NiPtGeSi [No. 26]
functional: SevenNet-0 (machine-learned potential)
remark: without LO-TO splitting
highest-frequency Γ mode without LO–TO splitting: 344 cm⁻¹

ZrSi$_{2}$C$_{3}$ [No. 25]
functional: DFT-PBEsol
atomic volume: 12.2 Å³ per atom

zirconium vanadium boride (ZrV$_{2}$B$_{2}$) [No. 139]
functional: DFT-PBEsol
wavenumber of the lowest-lying optical phonon at the Brillouin zone centre (negative if imaginary): 215.8 cm⁻¹
ab-plane electron-phonon resistivity at 300 K: 11.53 μΩ·cm
c-axis electron-phonon resistivity at 300 K: 15.11 μΩ·cm
λ$_{e}$-ph: 0.329
mean free path of electrons at 300 K: 8.572 nm

Ga3SbS3 [Cm]
functional: DFT-r2SCAN
wavenumber of the lowest-lying optical phonon at the Brillouin zone centre (negative if imaginary): 48.35 cm⁻¹

Hf2Se4I3Br [P1]
functional: HSE06+D3(BJ)
calculated electronic band gap: 1.92 eV

Se$_{2}$O [No. 5]
functional: r²SCAN+D3(BJ)
remark: doubtful: it relaxed to a cell whose proportions differ from the given one's by over 8%
atomic volume: 20.1 Å³ per atom

magnesium bromide (MgBr$_{2}$) [No. 166]
functional: PET-MAD-S 1.6+D3(BJ) (machine-learned potential)
directionally averaged lattice thermal conductivity κ$_{L}$ at 300 K: 4.684 W/(m·K)
κ$_{L}$ (⊥ c, 300 K): 6.568 W/(m·K)
c-axis κ$_{lat}$ at 300 K: 0.917 W/(m·K)
isotropic average of the lattice thermal conductivity tensor at 300 K in the absence of isotopic disorder: 4.730 W/(m·K)

VMoSi4C6 [P3m1]
functional: DFT-r2SCAN
remark: without LO-TO splitting
highest-frequency Γ mode without LO–TO splitting: 811 cm⁻¹